First-principles data

We ran r2SCAN ΔSCF on a defect pair of a substitutional beryllium impurity at the aluminum site and a hydrogen interstitial defect in wurtzite AlN (charge 0, atom: N with 1 Be at 1.72 Å and 3 Al at 1.89 Å, 1.7 Å from the defect) (remark: such values missed their lab check) and found that its change in nitrogen 1s binding energy from its perfect-crystal value is -0.21 eV, its initial-state term of ΔE_B(N 1s) (defective minus perfect crystal) is -0.17 eV and its final-state relaxation contribution to the N 1s BE shift from the perfect-lattice value is -0.04 eV.
When an N atom (bonded to 1 H at 1.01 Å and 2 Si at 1.72 to 1.74 Å; bonded to the added H; 4.5 Å into the amorphous Si3N4 from the interface) at interstitial H (charge +1; 4.2 Å into the amorphous Si3N4 from the interface) in a stack of Si3N4/Si(001) is calculated with r2SCAN ΔSCF on HSE06 geometries (remark: atoms' shifts narrowly missed their lab check; one small model of the interface), the ΔE_B(N 1s) referenced to the average line position inside the a-Si3N4 layer without the defect is 0.73 eV.
When an N atom (bonded to 2 C and Hf; N-C 1.45 to 1.46 Å, N-Hf 2.09 Å) of intact adsorbed HfCp(NMe2)3 on amorphous SiO2 bearing 4.1 fluorine atoms per square nanometer (coverage 0.69 per nm²) is calculated with HSE06 ΔSCF on r2SCAN+rVV10 geometries (remark: not checked against measurements; one small patch, and a learned potential made the glass; the surface is metastable, as it has a lower form), the N 1s CLS referenced to N bonded to 2 C and Hf in free CpHf(NMe2)3, average of 3 like atoms is 0.48 eV.
We ran r2SCAN ΔSCF on r2SCAN+rVV10 geometries on an N atom (bonded to 2 C and Hf, and to Cu of the surface; one of 3 alike) of intact adsorbed HfCp(NMe2)3 on clean Cu(111) (coverage 0.67 per nm²) (remark: not checked against measurements) and found that its core-level N 1s binding-energy shift (relative to N bonded to 2 C and Hf in gaseous HfCp(NMe2)3, a mean over 3 such atoms, after adding the adsorbate-free surface's work function) is 0.52 eV, its initial-state part of the N 1s shift (relative to N bonded to 2 C and Hf in gaseous HfCp(NMe2)3, a mean over 3 such atoms, after adding the adsorbate-free surface's work function) is 2.71 eV and its final-state (screening) part of the N 1s shift (relative to N bonded to 2 C and Hf in gaseous HfCp(NMe2)3, a mean over 3 such atoms, after adding the adsorbate-free surface's work function) is -2.19 eV.
We ran PBEsol ΔSCF on r2SCAN+rVV10 geometries on an N atom (in C8H24N4Ta; bonded to 2 C and Ta) of the adsorbed product of the step Ta(NMe2)5 → Ta(NMe2)4* + NMe2* on clean Mo(110) (coverage 0.89 per nm²) (remark: not checked against measurements; the product may have lower forms; the hole is probably overscreened in this small cell; a charge-transfer final state, so the main line may lie higher) and found that its core-level N 1s binding-energy shift (relative to N bonded to 2 C and Ta in gaseous Ta(NMe2)5, a mean over 5 such atoms, after adding the adsorbate-free surface's work function) is 0.43 eV.
When an N atom (in a molecule with no bond to the surface; bonded to 2 C and Si; one of 2 alike) of intact adsorbed SiMe2(NMe2)2 on Ru(0001) surface with a monolayer of hydrogen adsorbed at fcc hollow sites (coverage 0.99 per nm²) is calculated with RPBE ΔSCF on r2SCAN+rVV10 geometries (remark: not checked against measurements; at best metastable, as a reacted form is lower; the hole is probably overscreened in this small cell), the work-function-corrected N 1s BE shift (adsorbate-free surface Φ added) relative to N bonded to 2 C and Si in gas-phase Me2Si(NMe2)2 is -0.58 eV.
We ran HSE06 ΔSCF on r2SCAN+rVV10 geometries on an N atom (bonded to 2 C and Zr; one of 2 alike) of intact adsorbed Zr(NMe2)4 on pristine GaAs(110) (coverage 0.74 per nm²) (remark: not checked against measurements) and found that its N 1s core-electron binding energy shift (ΔCEBE) from N attached to 2 C and one Zr in gaseous Zr(N(CH3)2)4 is 0.32 eV.
We ran r2SCAN ΔSCF on a defect pair of a substitutional scandium impurity at the gallium site and a vacancy on the gallium sublattice in wurtzite GaN [P63mc, hexagonal] (charge -3, atom: N with 2 Ga at 1.84 Å and 1 Sc at 1.93 Å, 1.9 Å from the defect) (remark: such values missed their lab check) and found that its change in nitrogen 1s binding energy from its perfect-crystal value is -2.90 eV, its initial-state term of ΔE_B(N 1s) (defective minus perfect crystal) is -2.92 eV and its final-state relaxation contribution to the N 1s BE shift from the perfect-lattice value is 0.02 eV.
We ran r2SCAN ΔSCF on r2SCAN+rVV10 geometries on an N atom (bonded to 2 C and Sn, and to Si of the surface; one of 2 alike) of intact adsorbed Sn(NMe2)4 on adsorbate-free β-Si3N4(0001) (coverage 0.67 per nm²) (remark: not checked against measurements; the surface is metastable, as it has a lower form) and found that its N 1s binding energy shift with respect to N bound to 2 C and one Sn in gas-phase TDMASn is 1.66 eV, its N 1s XPS binding energy shift due to initial-state effects, relative to N attached to 2 C and Sn in tetrakis(dimethylamino)tin (TDMASn) vapor is 2.89 eV and its ΔBE_FS(N 1s) vs. N bonded to 2 C and Sn in gas-phase Sn(N(CH3)2)4 is -1.23 eV.
When an N atom (in C4H13HfN2O; bonded to 2 C and Hf, and to Ga of the surface) of the adsorbed product of the step O-Hf(NMe2)3* + H2O → O-Hf(NMe2)2(OH)* + HNMe2 (earlier: Hf(NMe2)4 binds at O-H and loses NMe2 as HNMe2) on amorphous InGaZnO4 bearing 6.9 OH groups per square nanometer (coverage 0.86 per nm²) is calculated with PBEsol ΔSCF on r2SCAN+rVV10 geometries (remark: not checked against measurements; one small patch, and a learned potential made the glass; the surface is metastable, as it has a lower form; the product may have lower forms), the N 1s BE shift from N attached to 2 C and one Hf in TDMAHf vapor is 0.59 eV.
We ran PBEsol ΔSCF on r2SCAN+rVV10 geometries on an N atom (in H3N2; bonded to 2 H and N, and to W of the surface) of the adsorbed product of the step N2H4 → NHNH2* + H* (N2H4 dissociates at a bond to H) on bare W(110) (coverage 0.88 per nm²) (remark: not checked against measurements; the product may have lower forms) and found that its work-function-corrected N 1s BE shift (adsorbate-free surface Φ added) relative to N bonded to 2 H and N in gas-phase N2H4 is -0.42 eV.
We ran r2SCAN ΔSCF on r2SCAN+rVV10 geometries on an N atom (in C6H18N3Zr; bonded to 2 C and Zr; one of 2 alike) of the adsorbed product of the step O-H* + Zr(NMe2)4 → O-Zr(NMe2)3* + HNMe2 on OH-terminated m-ZrO2(001) (7.5 bridging OH nm⁻²) (coverage 0.93 per nm²) (remark: not checked against measurements; the product may have lower forms) and found that its N 1s core-electron binding energy shift (ΔCEBE) from N attached to 2 C and one Zr in gaseous Zr(N(CH3)2)4 is -0.49 eV, its initial-state contribution to the N 1s core-level shift relative to N bonded to 2 C and Zr in gas-phase Zr(NMe2)4 is 0.42 eV and its relaxation contribution to the N 1s BE shift relative to N bonded to 2 C and Zr in the free Zr(NMe2)4 molecule is -0.91 eV.
We ran LAK ΔSCF on r2SCAN geometries on an N atom (bonded to 5 Ti at 2.10 to 2.18 Å and 1 Hf at 2.17 Å; 3.0 Å from the defect's centre; in the electrode's outer plane) at an N vacancy (in the electrode's outer plane) in a stack of TiN(001)/m-HfO2(010)/TiN(001) stack (remark: atoms' shifts narrowly missed their lab check; one small model of the interface; the stack has a lower, rebuilt form) and found that its N 1s core-level shift (CLS) referenced to the same atom in the defect-free cell is 0.19 eV.
When an N atom (in C6H19N3OTa; bonded to 2 C and Ta) of the adsorbed product of the step O-Ta(NMe2)4* + H2O → O-Ta(NMe2)3(OH)* + HNMe2 (earlier: Ta(NMe2)5 binds at O-H and loses NMe2 as HNMe2) on hydroxylated hexagonal La2O3(0001) (10.0 OH/nm²) (coverage 0.83 per nm²) is calculated with PBEsol ΔSCF on r2SCAN+rVV10 geometries (remark: not checked against measurements; one of several forms of this termination; the surface is metastable, as it has a lower form; the product may have lower forms; a little less sure, as it converged slowly), the N 1s binding energy shift with respect to N bonded to 2 C and Ta in gaseous pentakis(dimethylamido)tantalum, average of 5 such atoms is -2.00 eV.
When an N atom (bonded to 2 H and C, and to Si of the surface) of intact adsorbed EtNH2 on bare Si(100), with buckled dimers (p(2×2)) (coverage 0.85 per nm²) is calculated with PBEsol ΔSCF on r2SCAN+rVV10 geometries (remark: not checked against measurements), the core-level N 1s binding-energy shift (relative to N bonded to 2 H and C in gaseous EtNH2) is 1.42 eV.
When an N atom (in a molecule with no bond to the surface; bonded to 2 C and Si; one of 2 alike) of intact adsorbed SiH2(NEt2)2 on hydroxylated α-Al2O3(0001), with 15.3 bridging OH per nm² (coverage 0.73 per nm²) is calculated with HSE06 ΔSCF on r2SCAN+rVV10 geometries (remark: not checked against measurements), the ΔBE(N 1s) relative to N bonded to 2 C and Si in vapor-phase SiH2(NEt2)2 is -0.86 eV.
When an N atom (bonded to 6 Ti at 2.05 to 2.11 Å; 3.0 Å from the defect's centre; 1.1 Å into the electrode from the electrode's outer plane that the polarization points towards) at F on N's site (1.0 Å into the electrode from the electrode's outer plane that the polarization points towards) in a stack of orthorhombic Hf0.5Zr0.5O2 thin film between (111)-oriented TiN electrodes, with 5.6 additional oxygen atoms per square nanometer is calculated with LAK ΔSCF on r2SCAN geometries (remark: atoms' shifts narrowly missed their lab check; one small model of the interface; the oxide has a head-to-head domain wall), the N 1s core-level shift (CLS) referenced to the same atom in the defect-free cell is 0.25 eV.
When an N atom (bonded to 1 H at 1.01 Å, 1 Al at 1.91 Å and 2 Ga at 1.97 Å; bonded to the added H; 1.3 Å into the Al0.25Ga0.75N from the interface at the N face (000-1) of GaN) at interstitial H (charge +1; 2.3 Å into the Al0.25Ga0.75N from the interface at the N face (000-1) of GaN) in a stack of epitaxial Al0.25Ga0.75N constrained to the in-plane lattice of its GaN(0001) substrate is calculated with PBEsol ΔSCF on HSE06 geometries (remark: atoms' shifts narrowly missed their lab check; one small model of the interface; the alloy is an ordered stand-in), the N 1s core-level shift (CLS) referenced to the same atom in the defect-free cell is 1.13 eV, the N 1s binding-energy shift excluding final-state screening, vs. the same atom with no defect is 0.74 eV and the final-state contribution to the N 1s core-level shift relative to the same atom without the defect is 0.39 eV.
When an N atom (bonded to 2 C, and to Ti of the surface; one of 2 alike) of intact adsorbed Sn(NMe2)4 on bare C54-TiSi2(001) (coverage 0.64 per nm²) is calculated with RPBE ΔSCF on r2SCAN+rVV10 geometries (remark: not checked against measurements; the thin slab distorts; the surface is metastable, as it has a lower form; partly dissociated, with a bond stretched by over 18%; at best metastable, as a reacted form is lower), the vacuum-referenced N 1s binding-energy shift (using the adsorbate-free surface work function) relative to N bonded to 2 C and Sn in gaseous Sn(NMe2)4 is -1.68 eV.
We ran PBEsol ΔSCF on HSE06 geometries on an N atom (bonded to 1 H at 1.01 Å and 2 Si at 1.71 to 1.75 Å; 5.1 Å from the defect's centre; 2.9 Å into the amorphous Si3N4 from the other interface) at an N vacancy (charge -1; 5.8 Å into the amorphous Si3N4 from the interface) in a stack of SiO2-on-Si3N4 structure (remark: atoms' shifts narrowly missed their lab check; one small model of the interface; a lower structure may be missing) and found that its ΔE_B(N 1s) referenced to the average line position inside the a-Si3N4 layer without the defect is 0.16 eV, its initial-state contribution to the N 1s core-level shift relative to the mean line position inside defect-free amorphous Si3N4 is -0.27 eV and its final-state contribution to the N 1s core-level shift relative to the mean line inside defect-free amorphous Si3N4 is 0.43 eV.
We ran r2SCAN ΔSCF on r2SCAN+rVV10 geometries on an N atom (in C6H19N3OTa; bonded to 2 C and Ta; one of 3 alike) of the adsorbed product of the step O-Ta(NMe2)4* + H2O → O-Ta(NMe2)3(OH)* + HNMe2 (earlier: Ta(NMe2)5 binds at O-H and loses NMe2 as HNMe2) on amorphous Ta2O5 with 4.7 OH per nm² (coverage 0.79 per nm²) (remark: not checked against measurements; one small patch, and a learned potential made the glass; the surface is metastable, as it has a lower form; the product may have lower forms) and found that its N 1s binding energy shift with respect to N bonded to 2 C and Ta in gaseous pentakis(dimethylamido)tantalum, average of 5 such atoms is -0.01 eV, its initial-state N 1s chemical shift relative to N bonded to 2 C and Ta in gaseous PDMAT, averaged over 5 such sites is 0.81 eV and its screening contribution to the N 1s binding-energy shift relative to N bonded to 2 C and Ta in pentakis(dimethylamido)tantalum vapour, averaged over 5 such atoms is -0.82 eV.
We ran PBEsol ΔSCF on r2SCAN geometries on a defect pair of a boron antisite on the nitrogen site and a hydrogen interstitial defect in h-BN [P63/mmc, hexagonal] (at the measured lattice, charge -1, atom: N with 3 B at 1.42 to 1.46 Å, 2.6 Å from the defect) (remark: such values missed their lab check) and found that its change in nitrogen 1s binding energy from its perfect-crystal value is -1.33 eV.
We ran PBEsol ΔSCF on HSE06 geometries on an N atom (bonded to 1 H at 1.01 Å, 1 Al at 1.91 Å and 2 Ga at 1.96 to 1.97 Å; bonded to the added H; 6.1 Å into the Al0.25Ga0.75N from the interface at the N face (000-1) of Al0.25Ga0.75N) at interstitial H (charge +1; 5.1 Å into the Al0.25Ga0.75N from the interface at the N face (000-1) of Al0.25Ga0.75N) in a stack of Al0.25Ga0.75N with Si3N4 films on its polar faces (remark: atoms' shifts narrowly missed their lab check; one small model of the interface) and found that its N 1s core-level shift (CLS) referenced to the same atom in the defect-free cell is 1.24 eV, its N 1s binding-energy shift excluding final-state screening, vs. the same atom with no defect is 0.94 eV and its final-state contribution to the N 1s core-level shift relative to the same atom without the defect is 0.30 eV.
We ran HSE06 ΔSCF on an N atom (bonded to 4 Ga at 1.87 to 1.97 Å; 3.1 Å from the defect's centre; 1.7 Å into the GaN from the interface at the Ga face (0001) of GaN) at an N vacancy with added F (charge +2; 1.3 Å into the GaN from the interface at the Ga face (0001) of GaN) in a stack of (0001) GaN capped with Al2O3 (remark: atoms' shifts narrowly missed their lab check; one small model of the interface; the glass has partly ordered) and found that its E_B(N 1s) − ⟨E_B⟩(N 1s inside defect-free GaN) is 0.92 eV.